Crystal, Space group, Case, Theory, Remark, Average electron speed at the Fermi level [10⁵ m/s]
AuPTe, Cm, -1.2% uniaxial strain along [010], WC, doubtful, 6.974